Calculated properties

- SrHBr (100) surface [P4/nmm, No. 129], 8.4 Å thick film: DFT (r2SCAN) distance between the film's outermost nuclei 6.637 Å, shortest distance between two atoms 2.406 Å
- Rb4HCl3 (110) surface [P4/mmm, No. 123], 9.7 Å thick film: DFT-PBEsol distance between the film's outermost nuclei 6.546 Å, shortest distance between two atoms 2.911 Å
- Na2PtH6 [Fm-3m], (110) surface, 7.7 Å film: DFT (r2SCAN) distance between the film's outermost nuclei 7.401 Å, shortest distance between two atoms 1.627 Å
- LaNiSnH2 (11-20) surface [P6_3/mmc, No. 194], 8.9 Å thick film: DFT-PBE distance between the film's outermost nuclei 7.200 Å, shortest distance between two atoms 1.592 Å
- cubic LuH2 (110) surface, 7.0 Å thick film: DFT-PBEsol distance between the film's outermost nuclei 5.465 Å, shortest distance between two atoms 2.024 Å
- K2MgH2F2 (001) surface [I4/mmm, No. 139], 19.9 Å thick film: DFT-PBEsol distance between the film's outermost nuclei 17.39 Å, shortest distance between two atoms 1.996 Å
- Zn (001) surface [Fm-3m, No. 225], 9.6 Å thick film: DFT-PBEsol (remark: doubtful) distance between the film's outermost nuclei 7.753 Å
- fluorite-type ScH2 (110) surface, 6.7 Å thick film: DFT (r2SCAN) distance between the film's outermost nuclei 5.277 Å, shortest distance between two atoms 1.936 Å